At the r2SCAN level, Ta2ZnS4 (space group #58) shows a magnetic moment per atom of 0.0 μ_B/atom.